Computed values

Compound, Symmetry, Case, Functional, Remark, Result
Y₃Cu₄Ge₄ (121), "Immm, orthorhombic", -, RPBE, -, adsorption energy of O by RPBE -1.12 eV; adsorption energy of CO by RPBE -0.62 eV; adsorption energy of O less that of CO by RPBE -0.50 eV
Mn8Ge, Fmmm, -, r2SCAN meta-GGA, -, density 6.40 g/cm³; energy above competing phases 28 meV/atom; cohesive energy 3.35 eV/atom; states at Fermi level 0.58 per eV per atom
AgPb11Sn4Te16, I4/mmm, -, DFT (PBEsol), -, formation energy -0.3 eV/atom
Mg₂InSbN₄, "Pmn2₁, orthorhombic", boron in an interstitial position, r2SCAN meta-GGA, "may include the filling of a band, with the framework broken", binding energy of one added B atom -1.85 eV
monoclinic perovskite BiScO₃, -, -, r2SCAN meta-GGA, -, computed band gap 3.2 eV
YHf₂B₆ (112̄6), "P6/mmm, hexagonal", -, DFT (PBEsol), -, surface energy 3.1 J/m2
LiHgAsO₄, "C2, monoclinic", -, r2SCAN meta-GGA, -, volume 15 Å³/atom
Fe₄Ni₅ (310), "P4/mmm, tetragonal", -, r2SCAN meta-GGA, -, work function 4.1 eV
Zr₅NbC₅, "C2/m, monoclinic", -, r2SCAN meta-GGA, -, formation energy -0.9 eV/atom
Heusler Pd2MnAl, Fm-3m, -, r2SCAN meta-GGA, -, density 8.41 g/cm³; energy above competing phases 17 meV/atom; cohesive energy 4.47 eV/atom; states at Fermi level 0.41 per eV per atom
BaAg₂S₂ (101̄3), "P3̄m1, trigonal", -, r²SCAN+rVV10, -, surface energy 0.6 J/m2
Tl₁₆Hg₇WTe₁₆, "Cm, monoclinic", -, HSE06 hybrid DFT, -, computed least direct gap 0.87 eV
Ag₂HfTeO₆, "R3, rhombohedral", -, r2SCAN meta-GGA, -, volume 14 Å³/atom
Nb₅Se₂S₂, "C2/m, monoclinic", -, r²SCAN+rVV10, -, bulk modulus 136 GPa
LaPdSb2, P4/nmm, neutral Pd vacancy, r2SCAN meta-GGA, -, change of the net moment by a vacancy 0.00 μB
SrCaSi, "Pnma, orthorhombic", -, G0W0 with spin-orbit coupling, -, computed band gap 1.0 eV
ZrMoO4, P-1, -, r2SCAN meta-GGA, -, formation energy -2.8 eV/atom
Sc₅Te₃, "P6₃/mcm, hexagonal", -, r2SCAN meta-GGA, -, shear modulus 31 GPa; Young's modulus 81 GPa
Zn₂Ti₃O₈, "P6₃mc, hexagonal", lanthanum-for-titanium substitution, "r²SCAN, against HSE06's band edges", -, "defect's donor level, below the conduction-band bottom 3.04 eV; defect's acceptor level, above the valence-band top 0.99 eV; defect's deepest level, from the nearer band edge 0.99 eV"
AgSn₂Te₃, "P3̄m1, trigonal", -, r²SCAN+rVV10, -, net magnetic moment 0.0 μB/atom
CaNb₂Ir₂, "I4/mmm, tetragonal", "neutral niobium vacancy, Nb-rich", r2SCAN meta-GGA, -, formation energy 2.3 eV
TaNiP₂ (210), "Pnma, orthorhombic", no spin, r2SCAN meta-GGA, -, work function 4.6 eV
CaSn(BO₃)₂, "R3̄, rhombohedral", -, "r²SCAN, averaged at 300 K, over all directions", -, mean hole mass 3.27 mₑ
Ag₈GaAl₇Te₁₆, "I4̄, tetragonal", -, HSEsol, -, net magnetic moment 0.0 μB/atom